Simulation summary

* Rh2ZnIn (space group P4/mmm): SCAN+rVV10 E_f -0.46 eV per atom